orthorhombic AgSe$_{2}$ (Pnnm, No. 58) by DFT (PBEsol) => Allen–Dynes logarithmic average frequency 8.7 meV, clean-limit London penetration depth 53 nm, ξ$_{0}$ (clean limit) 412 nm, spread of SC gap Δ(k) over the FS 67 %, λ$_{ep}$⟨(ħω)²⟩ 80 meV²
tetragonal LiN (I-4m2, No. 119) by DFT (PBEsol) => Allen–Dynes logarithmic average frequency 33.9 meV, λ$_{ep}$⟨(ħω)²⟩ 619 meV²
trigonal Ba$_{2}$CuSi$_{2}$P (P3m1, No. 156) by DFT (PBEsol) => Allen–Dynes logarithmic average frequency 19.0 meV, clean-limit London penetration depth 86 nm, ξ$_{0}$ (clean limit) 1462 nm, λ$_{ep}$⟨(ħω)²⟩ 233 meV²
trigonal Zr$_{2}$CI$_{2}$ (P-3m1, No. 164) by DFT (PBEsol) => Allen–Dynes logarithmic average frequency 19.9 meV, λ$_{ep}$⟨(ħω)²⟩ 96 meV²
cubic ScMg$_{3}$ (Fm-3m, No. 225) by DFT (PBEsol) => Allen–Dynes logarithmic average frequency 17.8 meV, λ$_{ep}$⟨(ħω)²⟩ 99 meV²
hexagonal Nb$_{2}$CN (P6$_{3}$/mmc, No. 194) by DFT (PBEsol) => Allen–Dynes logarithmic average frequency 31.5 meV, clean-limit London penetration depth 44 nm, ξ$_{0}$ (clean limit) 79 nm, spread of SC gap Δ(k) over the FS 35 %, λ$_{ep}$⟨(ħω)²⟩ 1024 meV²
monoclinic Rh$_{2}$IrO$_{6}$ (C2/m, No. 12) by DFT (PBEsol) => Allen–Dynes logarithmic average frequency 45.5 meV, λ$_{ep}$⟨(ħω)²⟩ 524 meV²
La3Sn (Pm-3m) by DFT (PBEsol) => Allen–Dynes logarithmic average frequency 8.0 meV, clean-limit London penetration depth 69 nm, ξ$_{0}$ (clean limit) 26 nm, spread of SC gap Δ(k) over the FS 16 %, λ$_{ep}$⟨(ħω)²⟩ 96 meV²